O interstitial in amorphous InGaZnO₄ (cooling rate 3 K/ps), at a site where it rests at charge 0 as a peroxide ion, with O bonded to Zn at 2.08 Å, Ga at 2.20 Å, Zn at 2.21 Å, and O bonded to Ga at 1.93 Å, In at 2.20 Å by HISS (remark: a learned potential made the glass; not checked against measurements, and a related check on crystals missed; a single hole may be bound too weakly; one site in one model) -> (−/0) defect level below the bottom of the conduction band 1.09 eV, (2−/−) defect level below the bottom of the conduction band 1.04 eV, (−/0) defect level above the top of the valence band 2.31 eV, (2−/−) defect level above the top of the valence band 2.36 eV